DFT results

crystal  system  theory  remark  ECN_av(Be)  average bond length around beryllium [Å]  avg. Be partial charge (Bader) [e]  mean change of the bond vectors well away from the dopants [Å]
unsupported w-ZnO(10-10) film (P6_3mc, 6 cation layers)  2×1 cell, bare, doped with 1 Be for Zn per 34 Å² cell, dopants in the outermost cation layer  r2SCAN+rVV10  not checked against measurements  2.8  1.576  1.72  0.01